Computed values

- SnGeSi (space group Imm2): PBE+D3 (remark: doubtful: it includes the strain energy of another functional's geometry) ΔEf 0.1 eV per atom
- bismuth(III) iodide (space group P-31m): PBE+D3(BJ) ΔEf -0.8 eV per atom [experiment: BiI3 (R-3): formation enthalpy = -150.6 kJ/mol (298 K)]
- Cu4Ag2GaSn (space group Amm2): r2SCAN meta-GGA ΔEf 0.1 eV per atom
- Li3Al2GaS6 (space group C2): PBEsol+D3 ΔEf -1.1 eV per atom
- FePtGa2 (space group P4/mmm): DFT-LDA (remark: doubtful: it includes the strain energy of another functional's geometry) ΔEf -0.4 eV per atom
- Ti3MoAl8 (space group Imm2): PET-OMat-S (machine-learned potential) ΔEf -0.4 eV per atom
- stannic sulfide (space group I-42d): MACE-MPA-0 (machine-learned potential) ΔEf -0.3 eV per atom [experiment: SnS2 (berndtite, P-3m1): formation enthalpy = -36.7 kcal/mol]
- PtPdSi2 (space group Pmc21): PET-OMat-S (machine-learned potential) ΔEf -0.6 eV per atom